LaYAg3Zn in Cm
functional: SevenNet-l3i5 (machine-learned potential)
shear modulus (VRH average): 14.42 GPa
Young's modulus (Voigt–Reuss–Hill average): 40.12 GPa
Poisson's ratio (Voigt–Reuss–Hill average): 0.391
polycrystalline longitudinal sound velocity: 3.308 km/s
isotropic aggregate V_S: 1.399 km/s
elastic-constant Debye temperature T_D: 165.2 K

ScCuO3 in Pbcm, in the YCuO3 lattice
functional: HSE06
strong-absorption onset (α = 10 μm⁻¹): 2.699 eV
reflectance at 589 nm: 23.99 %
n at 589 nm: 2.920
extinction coefficient κ (λ = 589 nm): 0.000
n at 193 nm: 2.170
extinction coefficient κ (λ = 193 nm): 0.846

La2TaPt4Si3 in P-4m2
functional: PET-OMat-S (machine-learned potential)
formation energy per atom: -1.00 eV per atom

NiAlCl6 in C2/m, +4.5% biaxial strain in the (100) plane
functional: HSEsol
calculated energy gap: 0.83 eV